Formula & Symmetry & Method & Remark & Result \\
\hline
Zn3(TeO3)2Cl2 & C2/m & r²SCAN+rVV10 & - & density of states effective mass of holes 4.8 mₑ; hole effective density of states (Nv) at room temperature 2.6e+20 cm⁻³; valence-band separation E_v1 − E_v2 0.27 eV \\
C16H17NO5S & P-1 & r²SCAN+rVV10 & - & V_zz(N) -8.56 ×10²¹ V/m²; EFG asymmetry (N) 0.15; unsigned quadrupole coupling constant (QCC) of N 4.23 MHz; frequency of the uppermost N NQR line 3.33 MHz; V_zz(S) -18.9 ×10²¹ V/m²; EFG asymmetry (S) 0.29 \\
BaAu2Al & Pnma & r2SCAN & metallic, and in good metals electrons carry most of the heat & Pugh ratio (K/G) 3.07; longitudinal elastic wave velocity (v_l) 3.05 km s⁻¹; shear sound velocity 1.45 km s⁻¹; Debye velocity 1.63 km s⁻¹; Debye temperature (Θ_D) 166 K; minimal lattice thermal conductivity (k_min) 0.39 W m-1 K-1 \\
Ba6As2PS & P2_1/c & r²SCAN+rVV10 & - & N(E_F) 0.33 per eV per atom \\
CsRb2Hg2Br7 & I4/mmm & r²SCAN+rVV10 & - & electron band mass 0.36 mₑ \\
Li2MnV(PO4)2(OH)2 & P-1 & HSE06 & - & theoretical smallest valence-to-conduction band separation at the same k-point 2.74 eV \\
KLaSe2 & R-3m & r²SCAN+rVV10 shifted to the HSE06 gap & - & real part of the refractive index at 589 nm with the electric field perpendicular to c 2.43; index of refraction for c-polarized light (589 nm) 2.27 \\
Ba3La7Cr7Ti3O30 & P1 & r²SCAN+U & - & atomic volume 12.1 A^3/atom \\